Computed values

crystal & space group & system & method & remark & result \\
\hline
BaCr$_{2}$(P$_{2}$O$_{7}$)$_{2}$ & #2 & at 300 K & r2SCAN+U & - & median mean free path of heat-carrying phonons 17 nm; median velocity of the phonons responsible for heat conduction 2.8 km s⁻¹; median phonon lifetime (heat-carrying modes) 6.7 ps \\
KSn2(AsO4)3 & R-3c & - & DFT-r2SCAN & has imaginary modes & electronic dielectric constant 2.92; n 1.71; birefringence magnitude 0.011; reflectivity below the band gap 0.069; electronic dipole polarizability 25.7 Å³ per formula unit; highest polar LO phonon frequency 1013 cm^-1 \\
Ba$_{2}$Zn$_{2}$B$_{6}$O$_{13}$ & #2 & - & DFT-r2SCAN & - & electronic dielectric constant 2.82; ionic dielectric constant ε$_{ion}$ 6.16; n 1.68; birefringence magnitude 0.095; reflectivity below the band gap 0.064; electronic dipole polarizability 25.3 Å³ per formula unit \\
BaThP$_{2}$O$_{8}$ & C2/c & at 300 kelvin & DFT-r2SCAN & - & cubic anharmonic force as a percentage of the harmonic force at classical thermal displacements 13; percentage of the inverse lifetime of heat-carrying phonons due to four-phonon collisions 12; wave-like tunneling share of κ$_{L}$ in percent 20 \\